Computed values

Task: estimate the r2SCAN result for Sr2IrCuAl4 (Amm2).
Answer: colour CIELAB (L*) 74, colour CIELAB (a*) 9, colour CIELAB (b*) 5 and colour CIELAB (C*) 10